Computed values

r2SCAN meta-GGA predicts that NbC (niobium carbide) in Fm-3m (under uniaxial tension along [111], all other stress components relaxed) (remark: past the first instability in r2SCAN) has a length of the most stretched Nb–C bond at 12.5% tensile strain of 2.302 Å, a length of the most stretched Nb–C bond at 15% tensile strain of 2.317 Å, a length of the most stretched Nb–C bond at 17.5% tensile strain of 2.332 Å, a length of the most stretched Nb–C bond at 20% tensile strain of 2.348 Å, a length of the most stretched Nb–C bond at 22.5% tensile strain of 2.364 Å and a length of the most stretched Nb–C bond at 25% tensile strain of 2.379 Å.